Simulation summary

Calculations on monoclinic ZnBeSi2N4 in P2_1 with DFT-r2SCAN yield a crystallographic density Dx of 4.15 g cm⁻³ and a crystal binding energy relative to isolated atoms of 5.36 eV atom⁻¹.
Calculations on orthorhombic Mn5FeCr6N12 in Cmmm with DFT-r2SCAN yield a crystallographic density Dx of 6.23 g cm⁻³, a signed distance to the hull of all other phases (positive above) of 21 meV atom⁻¹, a crystal binding energy relative to isolated atoms of 4.80 eV atom⁻¹ and a N(EF) of 0.16 per eV per atom.